Calculated properties

## MgSn2Sb2 (Cmc21, #36)
DFT-r2SCAN results
remark: doubtful
density of states within about 0.2 eV of the Fermi level: 0.153 states/eV per atom

## Sc6Cu5Zn(010) slab (Cmmm, #65), d_slab = 6.8 Å
DFT-HSE06 results
calculated band gap: 0.00 eV

## Au3Ag3Al2 (P-62m), (10-10) surface, 12.5 Å film
DFT-HSE06 results
remark: doubtful: it includes the strain energy of another functional's geometry
surface energy: 1.14 J/m2

## 2H-barium nickelate (P63/mmc, #194), chromium substitutional on nickel (Cr_Ni), site fraction 1/6
DFT-HSE06 results
lattice constant a: 5.663 Å
lattice constant c: 4.778 Å
mean distance from the doped site to its 6 nearest neighbours: 1.899 Å
change in volume per atom: 0.686 %

## TaWMo2(010) slab (Immm, #71), d_slab = 11.2 Å
DFT (LDA) results
work function: 4.88 eV

## Cu2SiS2Se (Imm2), (010) surface, 22.0 Å film
DFT-HSE06 results
calculated smallest direct gap: 1.429 eV

## Ag2AsS3 (Imm2), (010) surface, 22.8 Å film
DFT-HSE06 results
work function: 5.78 eV

## Co5Ir7 (Cmmm, #65)
DFT-HSE06 results
remark: doubtful: the cell isn't fully relaxed
energy of formation: -0.04 eV/atom